First-principles data

Crystal	Symmetry	Case	Theory	Remark	Substitution energy [eV]
La2PdCu3Al4	C222	Ag_Cu (4-fold site), substituted fraction x = 1/9	vdW-DF-cx	doubtful: it includes the strain energy of another functional's geometry	-0.09
TaVRh6	P4/mmm	Ti_Ta, substituted fraction x = 1/4	PBEsol	-	-0.26
Ba2MgAl3Ge4	C222	Cd_Al (5-fold site), substituted fraction x = 1/9	HSE06	-	0.10
Ag5Cu3	Pmm2	Au_Ag (next to 7 Ag and 6 Cu), substituted fraction x = 1/20	r2SCAN	-	-0.38
KGa3	F222	Al_Ga (5-fold site), substituted fraction x = 1/18	SevenNet-0 (machine-learned potential)	-	0.18
Bi<sub>2</sub>MgO<sub>6</sub>	No. 136	iridium on the bismuth site, 1 out of 8	r2SCAN	doubtful	0.37
TiS2 (titanium disulphide)	P-3m1	Cu_Ti, substituted fraction x = 1/9	PET-OMat-S (machine-learned potential)	doubtful: it includes the strain energy of another functional's geometry	5.17
SnSi10C	Pm	P substituting for Si (site 10 of 10), 1 in 40	PBEsol	-	-0.24
L10 AuCu	-	Pt_Cu, substituted fraction x = 1/16	MACE-MPA-0 (machine-learned potential)	-	0.14
Au (gold)	Fm-3m	Mg_Au, substituted fraction x = 1/27	r2SCAN	doubtful	-1.50
Sc3GaAl4N8	Cm	Sr_Sc (site 1 of 3), substituted fraction x = 1/6	SCAN+rVV10	doubtful: it includes the strain energy of another functional's geometry	5.06
Rh2NiInB	P2/m	Se substituting for B, 1 in 6	PET-OMAD-S (machine-learned potential)	-	1.96
Ba6PtAs2	P-1	Co_Pt, substituted fraction x = 1/4	PBEsol	-	2.97
Al4As3Sb	I-42m	Se_Sb, substituted fraction x = 1/4	PBEsol	-	-0.37
YRhAuAg	Pmmm	Li_Ag, substituted fraction x = 1/8	PBEsol	-	-0.16
2H-tungsten(IV) selenide	P63/mmc	Cr_W, substituted fraction x = 1/8	r2SCAN	doubtful: it includes the strain energy of another functional's geometry	0.74
HfSnSSe3	P2/m	Sb substituting for Sn (next to 2 S and 4 Se), 1 in 4	LDA	doubtful: it includes the strain energy of another functional's geometry	0.39
BaTeS3	Pnma	Cs substituting for Ba, 1 in 8	r2SCAN+rVV10+SOC	doubtful: it includes the strain energy of another functional's geometry	3.48
Zr4Co7Ge6	Im-3m	Pb_Ge, substituted fraction x = 1/12	r2SCAN+rVV10	-	2.21
Ta2GaC MAX phase	-	Ni_Ga, substituted fraction x = 1/8	PET-OMat-S (machine-learned potential)	-	0.76
HfMnPd6	P4/mmm	Pt substituting for Pd (next to 4 Hf and 8 Pd), 1 in 24	MACE-MPA-0 (machine-learned potential)	-	-0.31
Mg5Rh2Pt	Pbam	Co_Pt, substituted fraction x = 1/4	r2SCAN+rVV10	-	2.76
SrCu2O3	Cmmm	Hf_Cu, substituted fraction x = 1/12	PBEsol	doubtful: two programs disagree under PBEsol	-6.04
Rb2GeCl4Br2	I4/mmm	Se_Cl, substituted fraction x = 1/16	PBEsol	-	2.46
SnPtS2Te2	P3m1	As_S (site 1 of 2), substituted fraction x = 1/8	HSE06+D3(BJ)	-	0.85
2H-MoSe2	P63/mmc	Zr substituting for Mo, 1 in 8	r2SCAN	doubtful: it includes the strain energy of another functional's geometry	-0.72
Sn3PtS7Se	Cm	Sb_S (site 4 of 5), substituted fraction x = 1/14	PBEsol	-	1.43
Y3Mn2Ni7	C2/m	Co substituting for Mn, 1 in 6	PBEsol	-	-0.27
WN	Pm-3m	C substituting for N, 1 in 12	PBEsol	-	2.41
BaIr2Sn2	Cmme	Al_Sn (4-fold site), substituted fraction x = 1/12	r2SCAN	-	-0.36
RuCo2Ni	P-6m2	In_Ru, substituted fraction x = 1/9	r2SCAN	-	0.45
2H-niobium(IV) selenide	-	W_Nb, substituted fraction x = 1/8	r2SCAN	doubtful: it includes the strain energy of another functional's geometry	1.14